Computed values

* Hf2MnCu in P4/mmm: r²SCAN TC 1230 K, mean-field transition temperature TMF 1660 K, Curie-Weiss temperature θCW 1660 K, total magnon bandwidth W_mag 680 meV
* C9H10N2OS in #4: HSE calculated electronic band gap 3.6 eV
* ordered PbSe0.2S0.8 in #12: HSE calculated electronic band gap 0.8 eV
* indium ruthenium oxide InRu2O6 in #164: HSE calculated Eg^dir 1.04 eV
* Tb3Ru2Ge3 in Cmcm: r²SCAN (remark: metallic, and in good metals electrons carry most of the heat) B/G ratio 1.83, vl 4.49 km s⁻¹, transverse sound velocity 2.52 km s⁻¹, Debye sound velocity vD 2.81 km s⁻¹, Debye characteristic temperature 307 K, minimum phonon thermal conductivity 0.72 W/m-K
* intermetallic Pd6AgAl in #123: r²SCAN number of 4d electrons per palladium atom in filled states 9.4, occupied Pd 4d band centre relative to EF -2.58 eV, number of 4d electrons per silver atom in filled states 9.8, occupied Ag 4d band centre relative to EF -4.43 eV, number of 3p electrons per aluminum atom in filled states 1.9, occupied Al 3p band centre relative to EF -3.93 eV
* KYGeSe3 in P21/m: HSE calculated Eg^dir 1.58 eV, calculated electronic band gap Eg with SOC included 1.48 eV
* Ag3VF8 in C222: r2SCAN + SOC m_orb(V) for M ∥ b -0.016 μ_B, vanadium orbital moment m_orb for S ∥ c -0.009 μ_B
* intermetallic Nb2Au2Al in #65: r²SCAN number of 4d electrons per niobium atom in filled states 4.3, occupied Nb 4d band centre relative to EF -2.07 eV, number of 5d electrons per gold atom in filled states 9.5, occupied Au 5d band centre relative to EF -5.37 eV, number of 3p electrons per aluminum atom in filled states 2.3, occupied Al 3p band centre relative to EF -3.42 eV
* calcium nickel silver arsenide Ca2Ni3AgAs4 in #115: r²SCAN CIE 1976 lightness 70, color coordinate a* 16, b* 13, CIELAB chroma 20
* barium thorium cadmium antimonide Ba2ThCd2Sb4 in #12: r2SCAN+rVV10 average net Bader charge per Ba atom 1.32 e, average net Bader charge per Th atom 1.84 e, average net Bader charge per Cd atom 0.21 e, average net Bader charge per Sb atom -1.22 e
* intermetallic Y2Co2Ag in #127: r²SCAN calculated electronic band gap 0.0 eV
* KCuPuSeS2 in #11: r2SCAN+rVV10 mean atomic volume 25 Å³ per atom
* MnBO3 in #2: r2SCAN+U DOS effective mass md* of the conduction band 2.1 m_e, effective conduction band density of states (300 K) 7.6e+19 cm⁻³, energy separation to the next conduction band of the same spin 0.22 eV, opposite-spin CB edge relative to the overall CB minimum 1.69 eV, hole effective mass mp* 1.2 m_e, hole DOS mass mdh 1.4 m_e
* intermetallic NiIr3 in #12: r²SCAN maximum ρλ over the transport axes 12.8 ×10⁻¹⁶ Ω m², current spin polarisation P -3 %
* C4H20FO4P in #88: HSE calculated electronic band gap 8.0 eV